DFT results

* interstitial vanadium inside the layer in free-standing monolayer 2H-WSe2: dielectric-dependent range-separated hybrid r²SCAN most positive thermodynamically stable charge 1 e, minimum stable charge state -1 e
* zinc blende gallium arsenide [F-43m], nickel at an interstitial site: HSE06 (remark: a lower state may be missing; a further charge may be stable; this method missed its lab check) highest stable defect charge state 1 e, lowest thermodynamically stable charge state 0.00 e
* 3C-SiC [F-43m], S on C's site: r²SCAN with HSE06 band edges (remark: a further charge may be stable) highest stable defect charge state 2 e, lowest thermodynamically stable charge state 0.00 e
* zinc blende ZnSe [F-43m], substitutional germanium impurity at the zinc site: DD-RSH-CAM (remark: a further charge may be stable) highest stable defect charge state 2 e, lowest thermodynamically stable charge state 0.00 e